Sn₄GeSi₃ (space group Amm2, no. 38), Pb_Ge, 1 out of 4 by HSE12s => calculated maximum gap around the Fermi energy 0.418 eV, calculated highest occupied to lowest unoccupied eigenvalue gap 0.418 eV
TiMo₅Al₂ (space group P-4m2, no. 115), Cd_Al, 1 out of 8 by HSE06 hybrid DFT => electronic density of states near the Fermi level (within about 0.4 eV) 0.459 states/eV per atom
Hf₄NbMoC₅N (space group P1, no. 1) by PET-MAD-S 1.6 (machine-learned potential) => shear modulus (VRH average) 136.1 GPa, Young's modulus (Voigt–Reuss–Hill average) 343.6 GPa, highest Gamma-point phonon wavenumber of the calculated cell 693.8 1/cm, mixing energy relative to Hf₄NbMoN₆ and Hf₄NbMoC₆ in the Amm2 structure -6.929 meV per atom, isotropic Poisson ratio (VRH) 0.262, vL (polycrystal) 6.049 km/s
NaAgF₂ (space group C2/m, no. 12) by DFT (PBEsol) => bulk modulus B 39 GPa
Mg₂MoWSe₈ (space group P2, no. 3) by AM05 => mean atomic volume 23.3 Å3/atom
(010)-oriented VMoAs₄ surface (space group Cm, no. 8), 9.8 Å thick layer by DFT (PBEsol) => specific surface energy 1.61 J/m2
(001)-oriented ZrNb₂Mo₂ surface (space group Cmcm, no. 63), 9.3 Å thick layer by PET-MAD-S 1.6 (machine-learned potential) => specific surface energy 2.31 J/m2
(100)-oriented Hg₃STe₂ surface (space group Imm2, no. 44), 11.2 Å thick layer by HSE06 hybrid DFT (remark: doubtful: it includes the strain energy of another functional's geometry) => specific surface energy 0.12 J/m2